Simulation summary

Calculations on Ag<sub>2</sub>SiSSe<sub>2</sub> [Cmc2<sub>1</sub>, orthorhombic] with DFT-HSE06 yield an onset of strong absorption (10 per μm) of 3.022 eV, a reflectance at 589 nm of 20.61 %, a refractive index at 589 nm of 2.663, an extinction coefficient at 589 nm of 0.000, a refractive index at 193 nm of 2.272 and an extinction coefficient at 193 nm of 1.479.
Calculations on Y2TaNbO8 [I-4] (1 + 1 superlattice) with DFT-r2SCAN yield an onset of strong absorption (10 per μm) of 4.816 eV, a reflectance at 589 nm of 13.96 %, a refractive index at 589 nm of 2.193, an extinction coefficient at 589 nm of 0.000 and a refractive index at 193 nm of 2.422.